Crystal, Case, Functional, Result
monoclinic HfO2, "Mg substituting for Hf neighboring Cu at an interstitial site, charge +1, atom: Cu with 4 O at 1.82 to 1.85 Å, 1 Mg at 2.51 Å and 1 Hf at 2.64 Å, part of the defect", r2SCAN, net Bader charge on Cu in the ground state 1.15 e
adsorbate-free Cu(111), "surface Cu atom (bonded to 9 Cu, and to O of the adsorbate; 0.1 Å above the adsorbate-free surface's top heavy atom; one of 2 alike) beside intact adsorbed Si(OMe)4, surface concentration Γ = 1.14 nm⁻²", r²SCAN on r²SCAN+rVV10 geometries, "Cu Bader charge (ground state) 0.13 e; Bader atomic charge q(Cu) in the core-hole final state, hole charge counted 0.62 e"